1. surface dissociation step CH3NC(CH3)NCH* + * → CH2NC(CH3)NCH* + H* on Al/Co-terminated CoAl(110): optB88-vdW//rev-vdW-DF2 (remark: the same calculation in rev-vdW-DF2 missed its lab check) ETS − EIS, with the adsorbed reactant as initial state 0.88 eV
2. dissociation of adsorbed SiHCH2CHCH2 into adsorbed SiCH2CHCH2 and an adsorbed H atom on Si-terminated PtSi(011) (axes b < a < c): rev-vdW-DF2 (remark: this method missed its lab check) ETS − EIS, with the adsorbed reactant as initial state 0.62 eV